{"compound": "Mg2PdZn", "space_group": "P4/mmm", "method": "DFT (LDA)", "remark": "doubtful", "average Fermi velocity [10⁵ m/s]": 9.818}
{"compound": "sulphur", "space_group": "C2/m, no. 12", "method": "DFT (LDA)", "remark": "doubtful", "average Fermi velocity [10⁵ m/s]": 5.781}
{"compound": "Cu2SnBi", "space_group": "P-6m2", "method": "revPBE", "remark": "doubtful", "average Fermi velocity [10⁵ m/s]": 8.475}
{"compound": "rock-salt TiN", "space_group": "Fm-3m", "method": "LDA (VWN)", "remark": "doubtful", "average Fermi velocity [10⁵ m/s]": 7.292}